WMoSe4 (#187)
functional: r2SCAN+rVV10
energy of formation: -0.68 eV/atom

Na2CuTiO4 (#2)
functional: r2SCANh
energy of formation: -2.18 eV/atom

CuPt2RhO6 (C2/m)
functional: r2SCAN+U
energy of formation: -0.70 eV/atom

LuCu (#63)
functional: r2SCAN+rVV10
energy of formation: -0.26 eV/atom

BiScS3 (#160)
functional: vdW-DF-cx
energy of formation: -1.16 eV/atom

LiBiS2 (#156)
functional: r²SCAN
energy of formation: -0.84 eV/atom

SnGe2Si3 (P-3m1)
functional: r²SCAN
energy of formation: 0.09 eV/atom

Ni2AlTe (#129)
functional: r2SCAN+rVV10
energy of formation: -0.39 eV/atom

Hg3ZnS4 (#152)
functional: r2SCAN+rVV10
energy of formation: -0.35 eV/atom

Al4Rh2O9 (#165)
functional: r²SCAN
energy of formation: -2.45 eV/atom

Cs2Zn3Se4 (Ibam)
functional: HSE
energy of formation: -1.07 eV/atom

Ti2Nb4O (#12)
functional: r²SCAN
energy of formation: -0.79 eV/atom

CrRhF6 (#155)
functional: r2SCAN+U
energy of formation: -2.43 eV/atom

Tl2PdSe2 (Cmc21)
functional: vdW-DF3-opt2
energy of formation: -0.33 eV/atom

Co3BeSi4 (#166)
functional: r²SCAN
energy of formation: -0.39 eV/atom

RaNiO3 (#166)
functional: r2SCAN+U
energy of formation: -1.71 eV/atom

AgHgCd (#107)
functional: r2SCAN+rVV10
energy of formation: -0.01 eV/atom

Ba3IrN3 (#176)
functional: r²SCAN
energy of formation: -0.62 eV/atom

Al2Si13P2S2 (#115)
functional: HSE06+D3
energy of formation: -0.23 eV/atom

Ti4TaN5 (I4/m)
functional: r²SCAN
energy of formation: -1.78 eV/atom

Hf2Zr2AsN4Br2 (#166)
functional: r2SCAN+D4
energy of formation: -1.77 eV/atom

Tl2In4Ga4Te19 (#81)
functional: r²SCAN
energy of formation: -0.34 eV/atom

Li4Ga2Al (#166)
functional: r²SCAN
energy of formation: -0.25 eV/atom

RbCuTeS3 (#198)
functional: r2SCAN+rVV10
energy of formation: -0.51 eV/atom

Rb2Na2Se (#166)
functional: r²SCAN
energy of formation: -0.65 eV/atom

ZnGaSnAs3 (P2221)
functional: r2SCAN+rVV10
energy of formation: -0.31 eV/atom

HoCu3CrTi3O12 (#148)
functional: r2SCAN+U
energy of formation: -2.54 eV/atom

Mn5H2F8 (C2/m)
functional: r2SCAN+U
energy of formation: -2.33 eV/atom

La2NiI (P63/mmc)
functional: GGA-PBEsol
energy of formation: -0.72 eV/atom

CuNOF4 (Cc)
functional: r2SCAN+rVV10
energy of formation: -1.17 eV/atom

Ge4SeS7 (#15)
functional: optB86b-vdW
energy of formation: -0.31 eV/atom

MoAlGe (#153)
functional: r²SCAN
energy of formation: -0.27 eV/atom